DFT results

formula	space group	system	method	remark	substitution energy [eV]
MgCuSb	Cmc2₁	bismuth on the antimony site, 1 in 8	r2SCAN+SOC	doubtful: it includes the strain energy of another functional's geometry	0.72